Calculated properties

near-interface Zn_Hf in an a-HfO2/a-InGa3Zn2O8 stack, at a depth of 1.0 Å in amorphous HfO2 from interface 1, 5-fold coordinated by O by TASK (remark: one site in one model; a metastable level in HSE06; the glass itself may hold the carrier; not converged with the cell's size; the same calculation in HSE06 missed its lab check) → transition level above valence band of amorphous InGa3Zn2O8 (-1/-2) 0.54 eV